Simulation summary

ordered Ta₀.₆₂₅Nb₀.₃₇₅(110) (#123), 11.6 Å film by DFT-r2SCAN => mean distance to the nearest neighbour 2.781 Å, distance between the film's outermost nuclei 9.277 Å, shortest distance between two atoms 2.741 Å
gadolinium cobalt silicide (GdCoSi₃) (#107), (100) surface plane, 4.0 Å film by DFT-PBEsol => mean distance to the nearest neighbour 2.398 Å, distance between the film's outermost nuclei 2.184 Å, shortest distance between two atoms 2.248 Å
rubidium calcium trichloride(100) (#127), 11.0 Å film by DFT-HSE06 => mean distance to the nearest neighbour 2.806 Å, distance between the film's outermost nuclei 10.26 Å, shortest distance between two atoms 2.593 Å
nickel silicide (Ni₅Si), (010) thin film, about 11 Å thick, with Cu for the outermost Ni by DFT-PBEsol => mean distance to the nearest neighbour 2.403 Å, height between the outermost atoms 9.763 Å, distance from a replaced site to the nearest atom of the rest of the film 2.417 Å
intermetallic Y₂IrNi(110) (#38), 8.4 Å film by DFT-r2SCAN => mean distance to the nearest neighbour 2.650 Å, distance between the film's outermost nuclei 6.834 Å, shortest distance between two atoms 2.478 Å
platinum gallium silicide (Pt₂GaSi) (#11), (001) surface plane, 18.7 Å film by DFT-r2SCAN => mean distance to the nearest neighbour 2.440 Å, distance between the film's outermost nuclei 17.52 Å, shortest distance between two atoms 2.383 Å
K2NiF4 (I4/mmm), (001) surface, 19.4 Å film by DFT-HSE06 (remark: not the ground state) => mean distance to the nearest neighbour 2.203 Å, distance between the film's outermost nuclei 17.13 Å, shortest distance between two atoms 1.995 Å
ordered Zr₀.₇₅Ti₀.₂₅S₂ (#166), two-dimensional structure, 1 layer by HSE06+D3 => mean distance to the nearest neighbour 2.486 Å, height between the outermost atoms 2.924 Å, lattice constant a 7.206 Å